Calculated properties

Calculations on the Ag-Au-Sn compound Ag2Au3Sn2 (P-1) with r²SCAN yield a formation energy of 0.00 eV per atom.

With r²SCAN, we obtain for CaLa8S12 (Cc) a mean Bader basin volume (Ca) of 13.7 Å³, a mean Bader basin volume (La) of 20.8 Å³ and a mean Bader basin volume (S) of 26.8 Å³.

Calculations on Cu3SiSe2S2 (C2) with r²SCAN yield a shear modulus of 30.0 GPa, a Young's modulus of 80.1 GPa, a Poisson ratio of 0.34, a density of 4.84 g/cm³, a hydrostatic bulk modulus of 82.0 GPa and a universal anisotropy index of 0.98.

With r²SCAN, we obtain for the Ba-Cu-Al compound Ba3Cu4Al4 (I-43m) (remark: elastically unstable) a density of 4.99 g/cm³.

Calculations on the rubidium potassium zinc bromide Rb2KZnBr5 (I4/mcm) with r2SCAN+rVV10 yield a hole mass (in the ab plane) of 3.7 m_e and a hole mass (along c) of 4.7 m_e.

With r²SCAN, we obtain for the Mg-Pd-In compound MgPd5In2 (I4/mmm) a plasma frequency of 6.11 eV, a rms Fermi velocity of 8.39 ×10⁵ m/s, a resistivity times mean free path of 11.5 ×10⁻¹⁶ Ω m², a lowest plasma frequency of 5.04 eV, a highest plasma frequency of 6.58 eV and a resistivity times mean free path along best axis of 9.77 ×10⁻¹⁶ Ω m².

With r²SCAN, we obtain for the lanthanum iridium palladium phosphide La2IrPdP2 (P-6m2) a unscreened plasma energy of free electrons of 3.46 eV, a least unscreened plasma energy over polarisations of 1.17 eV, a lowest plasmon of 14.49 eV, a sunlight absorbed by an opaque piece of 51 %, a daylight through a 10 nm film of 47 % and a width of hyperbolic range of 0.02 eV.

With r2SCAN+rVV10, we obtain for the gold zirconium telluride Au3ZrTe4 (P-43m) a permittivity at 633 nm (ε1) of 14 and a permittivity at 633 nm (ε2) of 3.8.

With r2SCAN+rVV10, we obtain for C8H11N5O4 (P-1) an electrons per atom (filled shells, C 2p) of 2.3, a band centre from the valence band top (filled shells, C 2p) of -4.97 eV, an electrons per atom (filled shells, H 1s) of 0.6, a band centre from the valence band top (filled shells, H 1s) of -5.92 eV, an electrons per atom (filled shells, O 2p) of 4.7 and a band centre from the valence band top (filled shells, O 2p) of -2.74 eV.

Calculations on K2Ir3O9 (I23) with r²SCAN yield a field gradient Vzz (K) of 3.58 ×10²¹ V/m², a field gradient's asymmetry (K) of 0.00, a quadrupole coupling size (K) of 5.21 MHz and a highest NQR line (K) of 2.61 MHz.

With r²SCAN, we obtain for the Hf-Mn-Sn compound HfMn4Sn (F-43m) an interband ε2 (0.5 eV) of 72, an interband ε2 (0.75 eV) of 46, an interband ε2 (1 eV) of 46, an interband ε2 (1.25 eV) of 33, an interband ε2 (1.5 eV) of 30 and an interband ε2 (2 eV) of 26.

Calculations on NbAu3Te2Se2 (Cmm2) with r2SCAN+rVV10 yield an electrons per atom (filled shells, Te 5p) of 4.3, a band centre from the valence band top (filled shells, Te 5p) of -3.31 eV, an electrons per atom (filled shells, Se 4p) of 4.5 and a band centre from the valence band top (filled shells, Se 4p) of -3.76 eV.

With r²SCAN, we obtain for the lanthanum gold germanide La3Au7Ge4 (C2/m) a mean Bader charge (La) of 1.65 e, a mean Bader charge (Au) of -0.65 e and a mean Bader charge (Ge) of -0.09 e.

Calculations on double perovskite RuErSr2O6 with r²SCAN yield an electron effective mass of 0.98 electron masses.

With r²SCAN, we obtain for the Mg-Pd-Al compound Mg2PdAl3 (R-3m) a plasma frequency of 6.06 eV, a rms Fermi velocity of 8.41 ×10⁵ m/s, a resistivity times mean free path of 12.6 ×10⁻¹⁶ Ω m², a lowest plasma frequency of 4.95 eV, a highest plasma frequency of 6.54 eV and a resistivity times mean free path along best axis of 11.1 ×10⁻¹⁶ Ω m².

Calculations on the terbium nickel phosphide TbNi4P2 (P42/mnm) with r²SCAN yield an interband ε2 (0.5 eV) of 106, an interband ε2 (0.75 eV) of 51, an interband ε2 (1 eV) of 29, an interband ε2 (1.25 eV) of 25, an interband ε2 (1.5 eV) of 20 and an interband ε2 (2 eV) of 14.